First-principles data

scalar-relativistic r2SCAN predicts that an isolated Cl⁰–Se⁰ atom pair (lowest electronic state found, positive if the Se end is positive) has a dipole moment (0.2 Å apart) of -0.36 D, a dipole moment (0.25 Å apart) of -2.13 D, a dipole moment (0.3 Å apart) of -3.59 D, a dipole moment (0.35 Å apart) of -2.46 D, a dipole moment (0.4 Å apart) of -2.68 D and a dipole moment (0.45 Å apart) of -3.13 D.